Computed values

r2SCAN+rVV10 gives the etch step (*O)3SiF + CH2F2(g) → (*O)2SiF2 + *OCH2F (CH2F2 breaking the Si-O back bond) on amorphous SiO<sub>2</sub> with a surface OH concentration of 4.1 × 10¹⁴ cm⁻² (at the Si that starts bonded to F at 1.58, O at 1.60, O at 1.61 and O at 1.63 Å, whose 1.63 Å bond breaks, 1.45 nm² cell) (remark: one patch of a glass that a learned potential made; one site of one small amorphous model; the reference surface relaxed to a lower form; the surface is metastable, as it has a lower form) a Si-F distance at the transition state (a bond that the reaction forms) of 1.71 Å, a O-C distance at the transition state (a bond that the reaction forms) of 2.30 Å, a scissile F–C bond length in the transition structure of 2.40 Å, a scissile Si–O bond length in the transition structure of 1.73 Å and a TS imaginary frequency (lower bound) of 239 cm⁻¹.

r2SCAN-D4//PBE0-D3(BJ) gives the gas-phase reaction BMe(OMe)2 → B(OMe)2 + Me (remark: not checked against measurements) a DH_298 (bond dissociation enthalpy) of 411.7 kJ/mol.

DFT-LDA gives wurtzite-structure ZnO ((0001) film at -1% biaxial strain, single domain) (remark: not checked against measurements) a piezoelectric coefficient e<sub>33</sub> of 1.21 C/m², a piezoelectric coefficient e<sub>31</sub> of -0.77 C/m², a piezoelectric coefficient e<sub>15</sub> of -0.57 C/m² and an effective e<sub>31</sub> of a clamped film of -1.37 C/m².

PBEsol on r2SCAN geometries gives an extra zinc atom in amorphous SiO<sub>2</sub> with an OH content of one group per six Si atoms (mean over cells' lowest sites) (remark: not checked against measurements; the glass is a bond-switching model) a (0/+2) level relative to the valence band maximum of 2.20 eV.

rev-vdW-DF2 gives the reaction Mo(NH2)Cl4* + H* → Mo(NH2)Cl3* + HCl* on Mo/N-terminated β-Mo2N(001) (remark: this method missed its lab check; only an estimate, as no saddle converged) an E<sub>act</sub> vs. separately adsorbed reactants of 1.72 eV.

transition-state theory on RPBE with r2SCAN+rVV10's prefactor gives a single Mo adatom on one layer of pseudomorphic Ag on Ru(0001) (remark: not checked against measurements; the added element's arrangement is assumed; only a scale, as the barrier is under 3 kT) a hop frequency per pathway in the easiest direction at 25 °C of 7.7e+11 s⁻¹, a hop frequency per pathway in the easiest direction at 100 °C of 8.3e+11 s⁻¹, a hop frequency per pathway in the easiest direction at 250 °C of 9.1e+11 s⁻¹ and a hop frequency per pathway in the easiest direction at 400 °C of 9.6e+11 s⁻¹.

HSE06 hybrid DFT predicts that a Ga dangling bond (backed by three N) with added H near the interface of SiO2 on GaN(1-100) (0.6 Å into the GaN from interface 1) (remark: one site in one model; a lower structure may be missing; the passivant doesn't stay bonded at the defect; the defect moves or rebonds away from this site; not checked against measurements) has a binding energy (positive if bound) relative to interstitial H 5.7 Å into the GaN (Fermi level at the VBM of GaN) of 1.19 eV and a binding energy (positive if bound) relative to interstitial H 5.7 Å into the GaN (Fermi level at mid-gap of GaN) of 1.19 eV.

DD-RSH-CAM predicts that interstitial H (H<sub>i</sub>) in ferroelectric LiTaO<sub>3</sub> in R3c (remark: a lower state may be missing; this method missed its lab check) has a highest thermodynamically stable charge state of 1 e and a lowest value of q among the stable charge states of -1 e.

r2SCAN meta-GGA predicts that amorphous ternary In-Zn-O oxide, In:Zn = 5:1 by atom count (remark: a learned potential made the glass) has a share of linked metal-oxygen polyhedra that share a corner of 70 %, a share of linked metal-oxygen polyhedra that share an edge of 29 % and a share of linked metal-oxygen polyhedra that share a face of 1 %.

PBE0-D3(BJ)//ωB97X-D3(BJ) predicts that the gas-phase addition Ta((CH3)3CN)(N(CH3)2)3 + H2 → TaH((CH3)3CNH)(N(CH3)2)3 (remark: not checked against measurements) has an enthalpy of reaction at 298 K of 11.9 kJ/mol.

r2SCAN + Boltzmann transport gives MnP-type NiSi(010) roughened by a compact island of about half a monolayer of its own atoms (114 Å² surface cell) (remark: this method missed its lab check on pure metals) a 1 − p, with p the Fuchs specularity parameter (0 for specular reflection) of 0.838, a (ρ<sub>film</sub> − ρ<sub>0</sub>)·t/2 for a thick film with two identical surfaces, averaged over current directions of 18.17 μΩ cm nm, a surface-scattering contribution to the resistivity–thickness product per surface, thick-film limit, current along [100] of 13.71 μΩ cm nm and a surface-scattering contribution to the resistivity–thickness product per surface, thick-film limit, current along [001] of 22.64 μΩ cm nm.

r2SCAN-D4/SMD//B3LYP-D4 with no outer waters gives the reaction [Co(H<sub>2</sub>O)<sub>6</sub>]²⁺ + C<sub>6</sub>H<sub>5</sub>O<sub>3</sub>⁻ ⇌ [Co(C<sub>6</sub>H<sub>5</sub>O<sub>3</sub>)(H<sub>2</sub>O)<sub>4</sub>]⁺ + 2 H<sub>2</sub>O in aqueous solution (ligand, in any protonation state: maltolate) (remark: the same calculation in ωB97M-V/SMD missed its lab check; the method's mean absolute error on like measurements is 8.8 log units) a log10 of the complex formation constant at 25 °C of 14.8.

rev-vdW-DF2 predicts that orthorhombic TiSi<sub>2</sub> (100) in Fddd (axes: 4.8 × 8.3 × 8.5 Å) (remark: not checked against measurements) has an E<sub>vac</sub> − E<sub>F</sub> of 4.12 eV. As measured, TiSi2 (Fddd) has a work function of 3.95 eV.

r2SCAN+rVV10 predicts that a Cl atom (in Cl3Hf; bonded to Hf; accepting an H bond from O; one of 3 alike) of reacted HfCl4 (split into Cl3Hf (on O) and Cl (with no bond to the surface)) on AlN(0001) with 0.75 ML OH and 0.25 ML H<sub>2</sub>O together capping every top Al atom (coverage 1.00 per nm²) (remark: the slab has an unscreened polarization field; the surface is metastable, as it has a lower form; other products may be lower) has a Cl-Hf bond distance of 2.40 Å, a H···acceptor distance of the hydrogen bond accepted from O of 2.16 Å and a height h above the top non-H atom of the adsorbate-free slab of 2.6 Å.

scalar-relativistic CCSD(T) gives an isolated pair of neutral Ag and Ta atoms (lowest electronic state found, head-on collision, by centre-of-mass energy) (remark: not checked against measurements; lacks spin-orbit coupling, which matters here) a distance of closest approach r<sub>0</sub> at E = 1 eV of 2.074 Å, a distance of closest approach r<sub>0</sub> at E = 3 eV of 1.940 Å, a distance of closest approach r<sub>0</sub> at E = 10 eV of 1.705 Å, a distance of closest approach r<sub>0</sub> at E = 30 eV of 1.460 Å and a distance of closest approach r<sub>0</sub> at E = 100 eV of 1.191 Å.

HISS predicts that a Be substitutional on Si (Be<sub>Si</sub>) in 4H-SiC (on the hexagonal site of Si, net spin 1 μB at charge -1 and 0 μB at charge -2) has a total mass-weighted distortion ΔQ (-1/-2) of 1.31 amu^½ Å and a max. atomic displacement, -1/-2 of 0.29 Å.

PBE0-D3(BJ) predicts that gaseous GaCl(NMe2)2 has a permanent electric dipole moment of 2.58 D, a HOMO level of -6.14 eV, a calculated E<sub>LUMO</sub> − E<sub>HOMO</sub> of 5.68 eV, a ZPE of 434.5 kJ/mol, a S° at T = 298 K of 458 J/(mol K) and an ω of the strongest IR band (harmonic) of 2981 cm⁻¹.

DLPNO-CCSD(T)/CBS//B3LYP-D4 plus ωB97M-V/SMD solvation with no outer waters gives the reaction [TaO(OH)<sub>3</sub>(H<sub>2</sub>O)<sub>2</sub>] + C<sub>2</sub>H<sub>4</sub>O<sub>2</sub> ⇌ [Ta(C<sub>2</sub>H<sub>3</sub>O<sub>2</sub>)(OH)<sub>4</sub>(H<sub>2</sub>O)] + H<sub>2</sub>O in aqueous solution (ligand, in any protonation state: acetate) (remark: not checked against measurements, and ωB97M-V/SMD's mean absolute error on binding constants is 8.1 log units) a common logarithm of the reaction equilibrium constant at 25 °C of -0.3.

ωB97M-V//ωB97X-D3(BJ) gives gaseous SbCl2I (name: dichloroiodoantimony) a weight of I-centered 5p orbitals in the vertical-ionization hole orbital of 71 %, a weight of Cl-centered 3p orbitals in the vertical-ionization hole orbital of 11 %, a weight of Sb-centered 5p orbitals in the vertical-ionization hole orbital of 9 %, a weight of Sb-centered 5s orbitals in the vertical-ionization hole orbital of 8 % and an RMS radius of the orbital vacated by vertical ionization of 2.1 Å.

HSE06 on r2SCAN+rVV10 geometries gives Ca-Zr co-doped wurtzite AlN with 16.7% Ca and 16.7% Zr on the cation sites ((0001) film at -2% biaxial strain, one quasi-random Al32Ca8Zr8N48 cell) (remark: this method missed its lab check) a calculated band gap E<sub>g</sub> (counting any defect levels) of 2.70 eV.

LAK + Landauer transport gives the Σ11 (110)/(-7 -7 12)[1-10] asymmetric tilt grain boundary in bcc Mo (remark: the same calculation in r2SCAN missed its lab check) a RA of 1.15 fΩ m², a mean probability of electron backscattering into the (110) grain for incidence from that grain of 55.7 %, a mean probability of electron backscattering into the (-7 -7 12) grain for incidence from that grain of 57.4 % and an area-normalised Landauer conductance, G/A of 0.4924 ×10¹⁵ S/m².

RPBE gives a single Rh atom adsorbed on clean TiN(111) with Ti as the outermost layer (remark: the same calculation in r2SCAN+rVV10 missed its lab check on barriers; the program warned about an electronic state; the slab's magnetism may be an artefact) an activation energy for adatom hopping along the easiest direction of 0.200 eV.

HSE06 (relaxed in HSE06) predicts that H_i in a-In-Ga-Zn-O (In:Ga:Zn = 2:1:3) (162-atom sample no. 7) (remark: a learned potential made the glass; the activation energy is too high, to judge by measurements) has a percolation barrier for migration, referenced to the deepest site, charge +1 of 1.21 eV.

HSE06 hybrid DFT predicts that the Sb–vacancy pair (E center) (Sb<sub>Si</sub>–Vac<sub>Si</sub>) in Si-I (charge -2, spin 1/2, about D3d symmetry, nucleus: Si with 4 Si at 2.34 to 2.37 Å, 2.34 Å from the atom with the most spin, mean of 12 alike) (remark: probably depends on the cell's size; sensitive to the k-mesh; the isotropic part lacks core polarization) has a ²⁹Si principal hyperfine coupling constant (smallest in magnitude) of 4.06 MHz, a ²⁹Si hyperfine parameter A<sub>2</sub> (principal values ordered by magnitude) of 4.46 MHz and a ²⁹Si A-tensor eigenvalue of greatest magnitude of 5.17 MHz.

HSE06 (partly with r2SCAN force constants) + T-matrix and Boltzmann transport gives an Ag substitutional on Ga (Ag<sub>Ga</sub>) in wurtzite GaN (charge -2, no free-carrier scattering, 1e20 defects/cm³, averaged over directions) (remark: the same calculation in r2SCAN missed its lab check on dopants that give free carriers; the defect's scattering is probably a little low) a phonon heat conductivity at a temperature of 200 K of 137 W/(m K), a phonon heat conductivity at a temperature of 400 K of 76.6 W/(m K) and a phonon heat conductivity at a temperature of 600 K of 56.3 W/(m K).

r2SCAN meta-GGA gives an In atom (bonded to 5 O and 1 H; to 6 O without the defect; 1.88 Å from the defect) at an O vacancy holding two H (charge 0; as two H on metals; the missing O was bonded to 1 In and 3 Zn; nearest metals Zn at 1.9 Å, In at 2.0 Å, Zn at 2.1 Å, Zn at 2.9 Å and Zn at 3.1 Å) in reduced-density amorphous InGaZnO<sub>4</sub> (ρ = 4.75 g cm⁻³) (remark: not checked against measurements; a learned potential made the glass; with the core hole its sign may differ) an In 1s binding energy shift in the initial-state approximation, relative to the In mean in the pristine film of 0.38 eV and an In 1s binding energy shift in the initial-state approximation, relative to the same atom without the defect of 0.10 eV.

r2SCAN-D4//ωB97X-D3(BJ) predicts that the TaCl<sub>3</sub>⁺ + F + 2e⁻ channel in electron ionization of gaseous TaFCl<sub>3</sub> (remark: not checked against measurements) has a thermochemical onset at 0 K of 13.45 eV.

r2SCAN meta-GGA predicts that interstitial B at the Σ3 (112)[1-10] symmetric tilt grain boundary in CsCl-type NiAl (one solute atom per 0.80 nm²) (remark: not checked against measurements) has a most negative segregation energy from an interstitial site in bulk NiAl (negative if segregation is favoured) of -1.83 eV.

ωB97M-V//r2SCAN+rVV10 gives MoO2Cl2 adsorbed on a full inhibitor layer of benzotriazole (bound by benzotriazole + OH* → C6H4N3* + H2O; 3.6 per nm²) on amorphous Al<sub>2</sub>O<sub>3</sub> with 7.2×10¹⁴ OH/cm² (1.11 nm² cell) (remark: not checked against measurements; one patch of a glass that a learned potential made; the slab has a lower form) a molecular adsorption energy, E(surface + molecule) − E(surface) − E(molecule) of -0.55 eV.

r2SCAN on r2SCAN+rVV10 geometries predicts that the reaction Si-H + HF → Si-F + H2 of one molecule with one Si-H bond in hydrogenated amorphous silicon carbonitride (SiCN:H) with 39% H (modelled as Si36N22C28H54) (at one 1.5 Å bond picked as typical, with the attacked Si bonded to 1 H, 1 N and 2 C, and the leaving H to 1 Si) (remark: barely checked against measurements; the glass is a bond-switching model; probably about 0.2 eV too low, to judge by coupled cluster on molecules) has an energy of the activated complex relative to the free gas and the bare glass of 1.21 eV and an activation energy relative to the molecule's lowest-energy state next to the bond of 1.44 eV.

r2SCAN+rVV10 gives the reaction SbH3(g) → SbH2* + H* (dissociative adsorption) at the two atoms of one dimer (bare Ge and bare Ge) on Si(001)-(2×1) with all other surface sites capped by H (2.36 nm² cell) a transition-state interatomic distance of the Sb–Ge bond made in the reaction of 3.15 Å, a transition-state interatomic distance of the H–Ge bond made in the reaction of 1.67 Å, a TS bond length of the Sb–H bond that is cleaved of 2.00 Å and a lower bound on the TS imaginary frequency of 93 cm⁻¹.

DFT (PBEsol) predicts that TiO<sub>2</sub> in the rutile structure with Si occupying 1 of the Ti sites in 8 formula units ((110) film clamped to the lattice of IrO2, space group Cm) (remark: not checked against measurements; for one orientation of the dopants) has a lowest Γ-point optical phonon frequency (24-atom cell, no LO-TO splitting) of 60 cm⁻¹ and a frequency of the highest zone-center optical mode (24 atoms per cell, no LO/TO splitting) of 854 cm⁻¹.